Computed values

Q: What does r²SCAN give for NaPdHg (space group Imma)?
A: The density of states at the Fermi level with spin-orbit coupling is 0.27 per eV per atom.

Q: What does r²SCAN give for RbAg3Se2 (space group C2/m)?
A: The E_f is -0.52 eV per atom.

Q: What does r²SCAN give for tetragonal RhSn₄ (space group I4₁/acd, #142)?
A: The unscreened Drude plasma frequency ħω_p is 3.93 eV, the minimum principal-axis bare plasma energy ħω_p,min is 3.79 eV, the lowest bulk plasmon energy is 14.76 eV, the plasmonic quality factor −ε1/ε2 at 633 nm is 0.05, the solar absorptivity of the opaque material is 36 % and the visible transmittance T_vis at a film thickness of 10 nm is 14 %.

Q: What does r²SCAN give for Mg2Ni2AuZn5 (space group P4/mbm)?
A: The density of states at the Fermi energy is 0.35 per eV per atom.